amorphous InGaZnO4 (cooled at 270 K/ps), O atom (bonded to 1 In, 1 Ga and 1 Zn; to 1 In, 1 Ga and 2 Zn without the defect; 2.76 Å from the defect) at an O vacancy (charge 0; the missing O was bonded to 3 In and 1 Ga; nearest metals In at 1.5 Å, In at 2.1 Å, In at 2.4 Å, Ga at 2.8 Å and In at 3.7 Å) | LAK on r2SCAN geometries (remark: such values missed their lab check; a learned potential made the glass; the sign means little, as η is near 1) | C_Q(¹⁷O) 2.95 MHz